Relaxed structures from a DFT study of interstitial C near the interface of amorphous Al2O3 on amorphous InGaZn4O7

They can include metastable forms and reference structures, such as a clean host or a free molecule. Learned potentials proposed many of the starting structures, and made any amorphous part.

A periodic cell (Al52CGa11In11O155Zn44, charge +2), relaxed in r2SCAN:
274
Lattice="11 0 0 0 11 0 0 0 25.5228" pbc="T T T"
Al 3.641 1.377 0.039
Zn 3.573 4.413 0.055
Zn 0.562 1.356 0.197
O 5.535 3.938 0.185
O 8.568 7.758 0.169
Al 10.687 4.59 0.355
Zn 2.241 7.012 0.424
Zn 10.515 7.916 0.447
Zn 5.099 8.661 0.388
Ga 6.66 0.505 0.526
O 7.009 9.734 0.587
In 7.565 5.819 0.674
O 3.224 8.883 0.805
Zn 8.631 2.304 1.426
O 2.987 5.607 1.438
O 6.018 7.202 1.421
O 3.955 1.879 1.704
O 10.427 1.544 1.819
O 6.891 1.359 2.136
O 7.761 3.976 2.053
O 10.844 4.463 2.148
O 0.894 7.597 2.079
In 7.748 8.448 2.119
In 5.714 3.181 2.265
Zn 4.475 6.507 2.36
Zn 1.353 5.679 2.572
O 8.701 6.593 2.567
Zn 2.372 8.902 2.637
Zn 10.708 10.877 2.777
Ga 3.056 0.936 3.042
O 9.543 9.339 2.958
O 1.667 10.676 3.026
Zn 0.327 2.75 3.157
O 4.859 4.852 3.294
Zn 10.472 7.641 3.475
In 8.943 4.788 3.619
O 3.807 7.892 3.595
O 6.96 9.572 3.658
Zn 6.315 0.597 3.849
O 2.147 2.4 3.805
O 4.403 10.956 3.811
O 5.473 2.485 4.373
O 1.946 5.428 4.435
Zn 5.268 8.933 4.42
In 3.431 3.808 4.618
Ga 8.654 9.983 4.611
O 10.182 3.325 4.698
O 10.281 0.14 4.781
Zn 5.725 5.715 4.796
O 0.932 8.356 4.789
O 9.945 6.284 5.02
Zn 2.606 7.268 5.01
O 7.546 4.968 5.243
Zn 1.035 10.308 5.166
O 7.674 0.411 5.364
O 6.336 7.348 5.52
Zn 4.304 0.477 5.693
In 0.365 4.784 5.711
O 8.895 8.606 5.837
Zn 9.413 1.538 5.895
Ga 8.106 6.813 5.862
O 4.628 4.627 6.064
O 2.451 0.21 6.17
In 6.439 3.207 6.15
O 5.086 9.722 6.2
In 10.772 7.93 6.514
O 1.787 3.532 6.652
O 3.258 7.714 6.761
Zn 1.464 1.6 6.948
Zn 6.661 10.732 6.9
O 5.41 1.418 7.04
O 8.188 2.444 7.137
Zn 5.317 8.077 7.178
O 0.535 6.138 7.393
O 0.736 9.507 7.388
Zn 2.776 9.556 7.415
O 10.684 1.409 7.609
O 8.604 6.729 7.688
Zn 4.627 5.038 7.937
Zn 2.375 6.696 8.084
O 6.182 3.959 8.211
O 6.79 9.572 8.44
Zn 4.188 1.168 8.519
Zn 9.671 2.801 8.516
Ga 1.906 3.772 8.502
O 5.512 6.699 8.498
Zn 0.019 10.765 8.64
Zn 6.946 2.248 8.723
Zn 7.218 5.556 8.78
Zn 10.112 5.639 8.768
O 2.482 2.048 8.877
O 3.801 10.299 8.92
O 3.049 5.089 9.081
In 8.341 8.357 9.099
O 8.708 4.398 9.314
O 0.31 3.977 9.364
O 2.15 7.912 9.531
O 9.487 10.023 9.688
O 5.638 1.345 9.9
O 10.143 7.155 10.037
Zn 5.661 10.171 9.992
O 8.547 1.969 10.088
O 7.443 7.004 10.432
Zn 5.483 7.187 10.357
O 1.061 10.821 10.354
Ga 0.844 7.294 10.583
Ga 8.491 0.252 10.71
In 2.817 9.552 10.668
In 2.07 1.62 10.925
Ga 8.355 3.643 11.021
Zn 3.429 5.054 11.127
O 4.717 8.778 11.152
Ga 5.33 2.42 11.334
Zn 0.292 4.365 11.315
O 3.618 3.129 11.411
O 6.559 3.805 11.388
Zn 10.697 9.751 11.418
O 7.059 10.399 11.364
O 1.548 5.872 11.608
O 9.501 4.898 11.839
Zn 8.836 6.849 11.791
O 3.35 0.245 11.855
O 4.869 6.102 11.953
O 0.615 2.598 12.097
O 1.105 8.419 12.058
O 9.634 0.194 12.186
O 9.316 8.564 12.664
Zn 6.332 5.155 12.81
Zn 4.861 7.922 12.913
Ga 10.146 1.734 12.951
O 8.549 2.668 13.011
Zn 7.72 9.648 12.992
O 5.512 1.618 13.135
Al 1.778 6.853 13.187
Al 3.968 0.587 13.425
O 2.596 5.26 13.733
O 7.877 6.128 13.655
O 3.107 7.869 13.715
Zn 9.244 4.741 13.791
Zn 10.755 8.704 13.893
Zn 4.409 3.141 14.021
Zn 1.38 2.747 14.109
O 6.375 8.486 14.07
O 3.026 1.796 14.225
Ga 7.173 2.109 14.154
C 3.706 4.925 14.236
O 6.422 3.851 14.392
O 0.478 6.98 14.377
O 10.994 1.363 14.483
O 10.849 4.063 14.464
O 4.207 10.172 14.455
O 7.216 10.893 14.574
O 1.22 9.792 14.733
Al 2.837 9.075 14.943
Al 7.449 7.309 14.954
O 4.255 5.575 15.216
Al 5.797 9.937 15.255
Al 0.317 0.07 15.557
O 7.956 1.916 15.878
O 8.82 7.845 15.916
O 9.708 10.36 15.925
Al 6.117 4.673 15.966
Al 8.164 0.198 16.069
O 6.449 6.432 16.113
Al 0.557 6.726 16.11
Al 10.938 3.968 16.183
O 1.643 3.259 16.283
O 4.681 3.4 16.329
O 2.082 5.906 16.398
Al 3.044 4.32 16.521
O 5.419 0.312 16.583
O 3.077 8.455 16.579
O 10.334 5.593 16.706
O 6.296 8.995 16.666
O 7.644 4.316 16.887
O 0.355 8.257 17.033
Al 9.693 8.909 16.982
O 0.909 0.559 17.057
Al 4.95 1.874 17.256
O 10.015 3.043 17.28
Al 8.13 2.684 17.521
Al 1.64 1.985 17.596
Al 8.779 5.474 17.613
Al 3.32 6.604 17.575
Al 6.369 7.506 17.714
O 7.769 10.96 17.782
Al 1.876 8.822 17.869
O 3.337 1.598 17.967
Al 6.094 10.296 18.009
O 6.321 2.5 18.232
O 3.298 4.77 18.168
O 4.955 6.614 18.335
O 7.774 6.661 18.463
O 2.344 7.376 18.733
O 9.559 9.474 18.669
O 2.247 10.163 18.891
O 8.908 1.932 19.023
O 1.182 2.986 18.972
Al 10.288 3.142 19.148
O 5.907 8.853 19.055
Al 8.996 0.175 19.249
O 9.205 4.639 19.159
O 5.163 0.267 19.339
Al 3.387 0.447 19.341
Al 2.589 4.215 19.714
Al 5.836 3.161 19.779
O 6.469 4.792 20.032
Al 5.173 5.997 20.026
O 1.133 5.373 20.085
Al 10.009 8.586 20.102
O 4.033 3.081 20.18
Al 8.156 5.701 20.167
O 0.727 8.501 20.226
O 10.714 0.314 20.296
Al 1.961 7.061 20.416
O 9.279 7.09 20.446
Al 1.21 10.222 20.501
Al 5.03 8.689 20.591
O 7.82 10.847 20.571
O 3.597 5.602 20.669
Al 6.185 0.39 20.921
O 2.492 0.482 20.864
O 10.551 3.085 20.966
O 3.309 8.383 21.024
O 6.042 2.13 21.195
O 5.856 7.196 21.157
Al 0.541 4.456 21.45
Al 10.774 1.487 21.709
O 9.555 9.241 21.687
O 5.315 10.034 21.655
Al 4.397 2.629 21.908
O 2.173 3.847 21.989
O 8.395 5.596 22.021
O 1.841 6.683 22.181
Al 9.046 7.345 22.203
Al 8.446 10.528 22.263
O 0.967 10.143 22.424
Al 3.305 5.368 22.534
O 9.265 1.175 22.558
Al 2.385 0.37 22.655
O 4.033 1.163 22.806
O 4.737 4.114 22.838
Al 3.001 8.103 22.801
O 1.108 1.685 22.95
O 6.863 0.353 22.982
O 10.777 4.869 22.994
O 7.64 7.988 22.992
Al 5.995 7.246 23.081
O 4.236 6.851 23.172
O 10.453 7.533 23.293
O 7.559 3.418 23.404
Al 8.946 4.633 23.36
Al 10.634 9.351 23.42
Al 5.094 10.577 23.407
O 3.285 9.869 23.513
Al 7.912 1.703 23.565
Al 0.829 6.389 23.698
Al 1.669 3.306 23.773
O 8.978 9.982 23.933
Al 6.058 4.256 24.025
O 2.289 5.106 24.088
O 5.766 8.89 24.096
O 6.576 5.912 24.196
O 1.958 7.889 24.266
Al 7.713 8.906 24.566
O 3.064 2.767 24.735
Al 2.135 9.597 25.04
O 5.069 0.427 25.1
O 0.426 3.188 25.115
O 9.077 4.746 25.142
O 0.311 9.56 25.132
O 8.011 1.499 25.285
O 0.347 6.159 25.449
O 2.188 0.362 25.463

A periodic cell (Al52CGa11In11O155Zn44, charge +2), relaxed in r2SCAN:
274
Lattice="11 0 0 0 11 0 0 0 25.5228" pbc="T T T"
O 2.156 0.356 0.01
Al 3.6 1.387 0.068
Zn 3.56 4.425 0.06
Zn 0.53 1.358 0.217
O 5.518 3.934 0.179
O 8.537 7.766 0.17
Al 10.655 4.604 0.369
Zn 2.217 6.993 0.399
Zn 5.07 8.663 0.39
Ga 6.631 0.518 0.517
Zn 10.49 7.927 0.452
O 6.973 9.745 0.592
In 7.533 5.82 0.664
O 3.191 8.864 0.802
Zn 8.614 2.316 1.432
O 5.999 7.206 1.424
O 2.978 5.618 1.452
O 3.941 1.899 1.726
O 10.411 1.564 1.852
O 6.866 1.378 2.129
O 7.749 3.99 2.074
O 0.871 7.607 2.079
In 7.734 8.451 2.119
O 10.834 4.483 2.161
In 5.692 3.196 2.279
Zn 4.463 6.515 2.38
Zn 1.346 5.704 2.593
O 8.708 6.612 2.576
Zn 2.359 8.888 2.652
Zn 10.722 10.892 2.798
O 9.534 9.362 2.95
Ga 3.051 0.947 3.063
O 1.674 10.675 3.055
Zn 0.341 2.78 3.17
O 4.884 4.875 3.331
Zn 10.472 7.667 3.5
In 8.953 4.818 3.634
O 3.797 7.889 3.63
O 6.948 9.543 3.679
Zn 6.334 0.565 3.812
O 2.154 2.416 3.841
O 4.42 10.951 3.785
O 5.42 2.473 4.422
Zn 5.234 8.96 4.447
O 1.948 5.443 4.452
Ga 8.669 9.986 4.606
O 10.206 3.357 4.721
In 3.44 3.845 4.659
O 10.307 0.134 4.797
Zn 5.742 5.774 4.834
O 0.953 8.35 4.802
O 9.962 6.299 5.057
Zn 2.625 7.263 5.082
Zn 1.078 10.306 5.19
O 7.671 0.41 5.331
O 7.566 5.009 5.266
Zn 4.375 0.61 5.637
O 6.374 7.385 5.603
Zn 9.442 1.575 5.835
In 0.381 4.824 5.762
O 8.942 8.632 5.832
Ga 8.151 6.85 5.921
O 2.522 0.279 6.133
In 6.461 3.256 6.149
O 4.662 4.668 6.096
O 4.987 9.752 6.225
In 10.799 7.949 6.558
O 1.862 3.607 6.673
O 3.314 7.649 6.838
Zn 1.553 1.691 6.864
Zn 6.653 10.73 6.862
O 5.47 1.427 7.078
O 8.214 2.442 7.086
Zn 5.401 8.109 7.256
Zn 2.983 9.59 7.288
O 0.905 9.482 7.358
O 10.77 1.49 7.514
O 0.582 6.174 7.457
O 8.726 6.835 7.751
Zn 4.696 5.105 7.974
O 6.25 3.984 8.214
Zn 2.37 6.788 8.237
Zn 9.728 2.845 8.412
O 6.767 9.527 8.366
Zn 4.239 1.093 8.542
Ga 2.004 3.803 8.533
Zn 0.158 10.833 8.474
O 5.605 6.728 8.597
Zn 6.943 2.218 8.658
Zn 7.303 5.59 8.777
O 2.639 2.111 8.917
Zn 10.274 5.713 8.944
O 3.887 10.212 8.941
O 3.142 5.098 9.148
O 8.823 4.424 9.199
In 8.313 8.414 9.175
O 0.434 3.987 9.434
O 9.608 10.045 9.52
O 5.726 1.262 9.908
O 2.303 7.663 9.9
O 8.616 1.942 9.979
Zn 5.673 10.089 10.019
O 1.226 10.928 10.14
O 10.357 7.062 10.376
O 7.557 6.967 10.468
Zn 5.567 7.21 10.483
Ga 8.569 0.233 10.572
In 2.887 9.505 10.698
In 2.179 1.639 10.943
Ga 8.438 3.616 10.863
Ga 1.034 7.179 11.094
Zn 10.883 9.962 11.146
O 7.292 10.106 11.132
Zn 3.499 5.084 11.15
Ga 5.446 2.337 11.345
O 6.666 3.732 11.307
O 4.782 8.754 11.335
Zn 0.435 4.264 11.404
O 3.773 3.146 11.6
O 3.388 0.211 11.843
O 9.604 4.691 11.772
Zn 8.972 6.757 11.82
O 1.7 5.682 12.044
O 4.948 6.04 12.008
O 1.036 8.764 12.034
O 9.625 0.084 12.126
O 0.655 2.457 12.125
Zn 6.448 5.088 12.718
Zn 7.809 9.76 12.949
O 5.605 1.419 13.029
Ga 10.153 1.627 12.972
O 8.536 2.53 13.08
Zn 4.847 7.726 13.171
O 9.134 8.306 13.309
Al 4.045 0.487 13.422
O 8.031 5.956 13.477
Zn 9.245 4.487 13.696
Zn 0.02 8.563 13.721
Zn 4.209 3.272 13.768
O 2.956 7.585 13.799
Al 2.016 6.085 13.902
O 6.585 8.569 14.031
Ga 7.081 2.002 14.133
O 3.125 1.706 14.211
Zn 1.439 2.643 14.176
O 6.176 3.774 14.255
O 2.804 4.512 14.292
O 0.401 6.754 14.351
O 4.251 9.994 14.397
O 0.02 1.21 14.472
O 10.823 3.921 14.457
Al 7.965 7.451 14.518
O 7.229 10.941 14.603
O 1.262 9.684 14.815
Al 2.857 8.924 14.934
C 5.278 6.647 15.2
Al 5.862 9.834 15.232
O 6.519 6.38 15.408
Al 0.296 10.94 15.59
O 7.839 1.98 15.902
Al 6.025 4.44 15.938
O 9.635 10.281 15.945
O 4.608 5.778 15.967
Al 8.172 0.27 16.095
O 2.056 6.028 16.142
Al 0.427 6.713 16.11
O 8.83 7.554 16.113
O 4.573 3.309 16.169
Al 10.865 3.873 16.174
Al 2.953 4.364 16.161
O 1.551 3.219 16.293
O 5.364 0.281 16.556
O 3.134 8.417 16.606
O 6.274 8.957 16.744
O 7.569 4.411 16.821
O 10.359 5.49 16.761
Al 9.643 8.851 17.009
O 0.812 0.526 17.09
O 0.322 8.237 17.051
Al 4.84 1.861 17.162
O 9.915 2.964 17.264
Al 3.376 6.569 17.447
Al 8.053 2.754 17.543
Al 8.723 5.613 17.508
Al 1.575 1.965 17.567
O 7.724 0.018 17.79
O 3.263 1.564 17.932
O 3.201 4.771 17.927
Al 1.884 8.746 17.864
Al 6.347 7.729 18.031
Al 6.044 10.394 18.009
O 6.205 2.58 18.15
O 4.959 6.709 18.407
O 7.684 6.69 18.46
O 2.331 7.262 18.665
O 9.457 9.454 18.674
O 1.114 2.991 18.927
O 2.243 10.104 18.88
O 8.799 1.976 19.074
Al 10.217 3.158 19.123
O 9.119 4.657 19.061
O 5.914 9.009 19.181
Al 8.935 0.201 19.259
O 5.111 0.341 19.329
Al 3.33 0.44 19.31
Al 2.522 4.237 19.479
Al 5.729 3.176 19.738
O 6.412 4.795 20.033
O 3.928 3.14 20.097
O 1.111 5.322 20.067
Al 5.13 6.013 20.058
Al 9.964 8.572 20.091
Al 8.117 5.66 20.151
O 0.689 8.464 20.168
O 10.657 0.299 20.273
Al 1.96 7.009 20.372
O 9.204 7.084 20.424
Al 1.169 10.193 20.464
O 3.53 5.625 20.623
O 7.752 10.876 20.579
Al 4.962 8.723 20.652
O 2.42 0.492 20.827
Al 6.117 0.442 20.931
O 10.525 3.08 20.943
O 3.244 8.395 21.015
O 5.906 2.172 21.174
O 5.806 7.228 21.173
Al 0.578 4.395 21.447
Al 10.727 1.478 21.688
O 9.502 9.234 21.671
O 5.228 10.093 21.67
Al 4.216 2.694 21.865
O 8.377 5.572 22.01
O 2.196 3.79 22.058
O 1.797 6.663 22.161
Al 8.992 7.331 22.189
Al 8.395 10.534 22.25
O 0.927 10.116 22.383
O 9.221 1.177 22.545
Al 3.264 5.378 22.532
Al 2.325 0.373 22.624
O 3.941 1.205 22.793
O 4.695 4.144 22.819
Al 2.929 8.115 22.79
O 6.811 0.383 22.98
O 1.042 1.668 22.959
O 10.78 4.83 22.982
O 7.599 7.973 23.001
Al 5.943 7.259 23.099
O 4.181 6.877 23.159
Al 8.943 4.612 23.348
O 10.408 7.518 23.27
O 7.534 3.422 23.401
Al 10.589 9.342 23.398
Al 5.031 10.621 23.414
O 3.225 9.891 23.519
Al 7.881 1.708 23.567
Al 0.787 6.382 23.685
Al 1.626 3.305 23.805
O 8.931 9.983 23.915
Al 6.021 4.255 24.004
O 2.259 5.126 24.107
O 5.726 8.912 24.093
O 6.515 5.918 24.201
O 1.903 7.896 24.254
Al 7.675 8.911 24.565
O 3.012 2.775 24.777
Al 2.094 9.603 25.05
O 5.03 0.455 25.102
O 0.38 3.189 25.137
O 9.052 4.754 25.134
O 0.268 9.571 25.11
O 7.996 1.503 25.288
O 0.31 6.169 25.444

A periodic cell (Al52CGa11In11O155Zn44, charge +4), relaxed in r2SCAN:
274
Lattice="11 0 0 0 11 0 0 0 25.5228" pbc="T T T"
O 2.147 0.353 0.037
Al 3.579 1.397 0.104
Zn 3.56 4.406 0.078
Zn 0.512 1.35 0.192
O 5.501 3.885 0.188
O 8.54 7.767 0.198
Al 10.659 4.602 0.397
Zn 2.246 6.963 0.361
Zn 5.07 8.663 0.426
Ga 6.623 0.514 0.544
Zn 10.494 7.918 0.48
O 6.972 9.744 0.623
In 7.542 5.824 0.683
O 3.185 8.845 0.801
Zn 8.598 2.325 1.434
O 2.98 5.614 1.456
O 5.998 7.205 1.451
O 10.399 1.568 1.846
O 3.857 1.947 1.773
O 7.74 3.988 2.086
O 0.855 7.608 2.108
In 7.724 8.442 2.141
O 6.84 1.381 2.151
O 10.836 4.478 2.189
In 5.684 3.201 2.284
Zn 4.457 6.512 2.386
Zn 1.346 5.716 2.582
O 8.693 6.6 2.593
Zn 2.367 8.861 2.622
Zn 10.668 10.877 2.73
O 9.528 9.339 2.974
O 1.649 10.657 3.008
Ga 3.024 0.935 3.08
Zn 0.309 2.768 3.171
O 4.873 4.876 3.339
Zn 10.463 7.647 3.517
In 8.939 4.807 3.644
O 3.786 7.887 3.637
O 6.944 9.552 3.696
Zn 6.304 0.573 3.834
O 4.39 10.945 3.802
O 2.081 2.32 4.028
O 5.39 2.48 4.417
O 1.956 5.439 4.436
Zn 5.237 8.944 4.437
Ga 8.666 9.985 4.615
O 10.214 3.359 4.747
In 3.448 3.843 4.656
O 10.315 0.144 4.765
Zn 5.749 5.769 4.834
O 0.955 8.345 4.858
Zn 1.108 10.283 4.989
O 9.942 6.323 5.053
Zn 2.638 7.246 5.093
O 7.667 0.41 5.34
O 7.562 4.993 5.282
O 6.384 7.385 5.592
Zn 4.301 0.54 5.667
In 0.381 4.869 5.743
Zn 9.389 1.568 5.805
Ga 8.162 6.856 5.898
O 8.941 8.662 5.885
O 2.421 0.188 6.128
In 6.429 3.249 6.146
O 4.662 4.672 6.103
Zn 1.385 1.77 6.242
O 4.967 9.717 6.223
O 1.87 3.605 6.615
In 10.809 8.003 6.602
Zn 6.627 10.701 6.845
O 3.305 7.609 6.861
O 5.442 1.399 7.045
O 8.194 2.436 7.089
Zn 5.352 8.062 7.23
Zn 2.928 9.549 7.288
O 10.819 1.517 7.382
O 0.572 6.178 7.442
O 8.698 6.809 7.737
O 0.948 9.29 7.703
Zn 4.641 5.06 7.99
O 6.202 3.94 8.241
Zn 2.331 6.778 8.268
Zn 9.75 2.821 8.36
O 6.733 9.539 8.388
Zn 0.257 10.93 8.369
Zn 4.227 1.098 8.51
Ga 1.979 3.686 8.468
Zn 6.943 2.174 8.618
O 5.586 6.691 8.582
Zn 7.27 5.562 8.684
Zn 10.261 5.696 8.873
O 3.897 10.21 8.911
O 2.744 2.144 9.037
O 8.8 4.428 9.137
O 3.063 5.038 9.132
In 8.298 8.409 9.086
O 0.388 3.906 9.349
O 9.548 10.077 9.447
O 5.749 1.26 9.902
O 8.641 1.929 9.974
O 2.449 7.535 10.011
Zn 5.661 10.12 10.014
O 1.209 10.985 10.119
O 10.398 7.051 10.312
O 7.538 6.995 10.448
Zn 5.563 7.216 10.439
Ga 8.529 0.216 10.559
In 2.827 9.542 10.587
Ga 8.426 3.623 10.773
Zn 10.834 9.895 10.938
In 2.223 1.64 10.973
Zn 3.475 5.059 11.091
Ga 1.052 7.133 11.091
O 7.236 10.142 11.205
Ga 5.489 2.343 11.329
Zn 0.437 4.223 11.287
O 4.724 8.747 11.3
O 6.714 3.741 11.4
O 3.837 3.162 11.645
O 9.61 4.676 11.699
Zn 8.982 6.663 11.663
O 3.424 0.195 11.835
O 1.039 8.797 11.908
O 4.923 6.022 11.999
O 9.638 0.017 12.11
O 0.691 2.465 12.135
O 1.567 5.643 12.125
Zn 6.519 5.214 12.738
Zn 4.212 7.673 12.823
Ga 10.232 1.541 12.903
O 5.716 1.35 13.013
Zn 7.844 9.777 12.969
O 8.65 2.521 13.083
O 9.171 8.376 13.133
Al 4.09 0.489 13.412
Zn 9.394 4.333 13.607
O 8.208 5.902 13.569
Zn 0.104 8.778 13.575
Zn 4.206 3.359 13.682
O 2.611 7.536 13.872
Ga 7.098 2.153 14.004
Al 1.689 5.937 14.054
O 3.228 1.752 14.206
Zn 1.515 2.66 14.179
O 6.19 3.803 14.202
O 2.846 4.545 14.31
O 0.065 4.193 14.442
O 10.947 6.897 14.401
Al 9.087 7.175 14.419
O 4.096 10.002 14.404
O 0.011 1.345 14.502
O 5.373 7.816 14.658
O 7.036 10.265 14.674
O 1.17 9.787 14.803
Al 2.712 8.943 14.957
C 5.344 6.76 15.38
Al 5.517 9.698 15.479
Al 0.215 0.044 15.612
O 6.406 6.098 15.604
O 7.684 1.739 15.739
Al 6.142 4.322 15.924
O 4.261 6.284 15.876
O 9.582 10.342 15.938
Al 7.941 0.014 16.014
O 1.737 5.971 15.972
Al 2.914 4.433 16.149
O 9.06 7.635 16.094
O 4.614 3.43 16.234
Al 10.935 3.911 16.178
Al 0.198 6.8 16.218
O 1.596 3.191 16.285
O 5.292 0.201 16.622
O 3.087 8.516 16.629
O 7.638 4.19 16.817
O 10.271 5.451 16.825
O 6.2 8.881 16.898
O 0.813 0.511 17.116
Al 4.824 1.859 17.147
O 0.341 8.327 17.122
Al 9.687 8.96 17.059
O 9.919 2.913 17.166
Al 8.079 2.5 17.45
Al 3.451 6.68 17.519
Al 1.589 1.952 17.568
Al 8.707 5.361 17.64
O 7.681 0.004 17.778
O 3.273 1.566 17.944
O 3.12 4.902 17.869
Al 1.874 8.811 17.927
O 6.217 2.47 18.14
Al 6.028 10.358 18.138
Al 6.417 7.682 18.17
O 7.731 6.581 18.427
O 5 6.685 18.482
O 2.343 7.313 18.686
O 9.418 9.452 18.724
O 1.114 3.015 18.887
O 2.233 10.149 18.944
O 8.845 1.909 19.016
Al 10.238 3.086 19.126
O 9.152 4.563 19.177
Al 8.935 0.167 19.307
O 6.015 8.973 19.317
O 5.084 0.29 19.409
Al 3.321 0.477 19.37
Al 2.523 4.284 19.452
Al 5.747 3.135 19.722
O 3.932 3.167 20.047
O 6.436 4.755 20.044
O 1.113 5.326 20.076
Al 5.148 5.966 20.135
Al 9.954 8.547 20.128
Al 8.143 5.594 20.235
O 0.682 8.468 20.185
O 10.638 0.281 20.302
Al 1.964 7.017 20.397
O 9.162 7.072 20.45
Al 1.155 10.204 20.509
O 3.519 5.626 20.628
O 7.735 10.897 20.609
Al 4.981 8.694 20.732
O 2.381 0.542 20.869
O 10.569 3.027 20.941
Al 6.1 0.438 21.028
O 3.247 8.39 21.041
O 5.875 2.174 21.181
O 5.809 7.18 21.241
Al 0.597 4.363 21.446
Al 10.736 1.449 21.733
O 9.48 9.221 21.694
O 5.226 10.067 21.74
Al 4.174 2.719 21.862
O 2.225 3.766 22.068
O 8.387 5.553 22.063
O 1.794 6.656 22.176
Al 8.97 7.324 22.225
Al 8.39 10.534 22.276
O 0.906 10.13 22.411
O 9.219 1.173 22.573
Al 3.261 5.381 22.56
Al 2.324 0.389 22.666
O 3.944 1.214 22.801
O 4.699 4.161 22.816
Al 2.919 8.12 22.816
O 6.797 0.395 22.995
O 1.031 1.668 23.016
O 10.797 4.795 22.987
O 7.586 7.955 23.05
O 4.165 6.883 23.2
Al 5.932 7.247 23.163
O 10.398 7.509 23.286
O 7.537 3.414 23.426
Al 8.962 4.582 23.385
Al 10.579 9.334 23.431
O 3.209 9.899 23.547
Al 5.011 10.618 23.465
Al 7.879 1.704 23.594
Al 0.774 6.374 23.693
Al 1.616 3.311 23.828
O 8.92 9.981 23.937
Al 6.016 4.237 24.022
O 2.253 5.126 24.121
O 5.718 8.913 24.135
O 6.494 5.902 24.253
O 1.873 7.906 24.26
Al 7.67 8.91 24.599
O 3.007 2.771 24.783
O 5.01 0.458 25.149
O 0.252 9.576 25.142
Al 2.079 9.605 25.072
O 0.381 3.194 25.165
O 9.058 4.745 25.162
O 7.992 1.487 25.311
O 0.313 6.165 25.461
